First-principles data

N replacing O near the interface of an amorphous Al2O3 layer on amorphous InGa3Zn2O8, d_int = 6.3 Å (in a-InGa3Zn2O8, from interface #1) | HISS (remark: one site in one model; shallow levels aren't counted; includes a wider rearrangement of the stack; a more oxidized form may be more stable) | q(EF = E_VBM), a-InGa3Zn2O8: 5 e | stable charge state with the Fermi level at the conduction band minimum of a-InGa3Zn2O8: -1 e